First-principles data

Crystal  Symmetry  Method  Remark  ΔE_mix vs. Im3̄m Ba and Im3̄m Cs [meV per atom]
cubic CsBa  Pm3̄m  WC  doubtful: it includes the strain energy of another functional's geometry  248.6